DFT results

At the optB88-vdW level, CdCoS2 in R3m shows a formation energy of -0.42 eV/atom.
At the DFT-PBE level, tetragonal Ge1 O8 Sn2 Zr1 in I-4 shows a mean atomic volume of 11.3 A^3/atom.